Bi3NiSr (space group Pmn21, orthorhombic) was studied in r²SCAN+rVV10, where its DOS at EF equals 0.51 per eV per atom.